Computed values

## interstitial F at the Σ3 (112)[1-10] symmetric tilt grain boundary in CsCl-type RhAl, one solute atom per 0.87 nm²
DFT (PBEsol) results
remark: not checked against measurements
E_seg at the most stable site, relative to a bulk RhAl interstitial site (negative = bound): -1.62 eV